{"compound": "NaF2", "system": "sheet", "method": "HSE06", "remark": "doubtful: this k-mesh is coarse for a metal", "work function Φ [eV]": 6.29}
{"compound": "HfZrSe2Te2", "system": "2D sheet", "method": "LDA", "remark": "doubtful", "work function Φ [eV]": 5.02}
{"compound": "CuCl2", "system": "2D sheet, +0.5% biaxial strain in its plane", "method": "r2SCAN", "remark": "doubtful", "work function Φ [eV]": 6.74}
{"compound": "GeScSbTe4", "system": "sheet", "method": "PBEsol", "remark": "doubtful", "work function Φ [eV]": 5.01}
{"compound": "SnS2", "system": "sheet, on the lattice of WS2", "method": "PBE", "work function Φ [eV]": 5.23}
{"compound": "Ni2FeCl6", "system": "2D sheet", "method": "PBEsol", "work function Φ [eV]": 5.47}
{"compound": "GeSb2S4", "system": "2D sheet", "method": "vdW-DF2", "remark": "doubtful", "work function Φ [eV]": 6.59}
{"compound": "SnZrSe3Te", "system": "2D sheet, +1.5% biaxial strain in its plane", "method": "PBEsol", "remark": "doubtful", "work function Φ [eV]": 5.54}
{"compound": "NbOS", "system": "2D sheet", "method": "PBEsol", "remark": "doubtful", "work function Φ [eV]": 6.01}
{"compound": "NbWVS6", "system": "sheet", "method": "r2SCAN", "remark": "doubtful", "work function Φ [eV]": 5.90}
{"compound": "VOBr", "system": "2D sheet, +0.75% biaxial strain in its plane", "method": "LDA", "work function Φ [eV]": 4.88}
{"compound": "Sn2ZrHfSe8", "system": "2D sheet, +1.5% biaxial strain in its plane", "method": "rSCAN", "work function Φ [eV]": 6.17}